Calculated properties

When a two-dimensional structure of Ge2SeTe (space group P21/m) (layer number N = 1) is calculated with PBE0@PBE, the IP is 4.71 eV.